Simulation summary

With r²SCAN, we obtain for CsEuZnO3 (Cmcm) a local magnetic moment on Eu of 6.00 Bohr magnetons.